Calculated properties

[DLPNO-CCSD(T)/CBS//B3LYP-D4 plus ωB97M-V/SMD solvation] aq. reaction producing SiF₄ + Si(OH)₄ from HF + Si(OH)₃(OSiF₃), pure water as a continuum only, non-dissociated solutes at 1 mol/L (remark: checked against only a few measurements; the continuum hydrates HF too weakly): G(products) − G(reactants) at 25 °C = -12.9 kJ/mol